Within Meep, on r2SCAN with the gap of HSE06, half-Heusler ZrRuTe is found to have a wire-grid polarizer extinction ratio at 365 nm of 52.1 dB and a TM transmittance of the wire-grid polarizer at 365 nm of 54 %.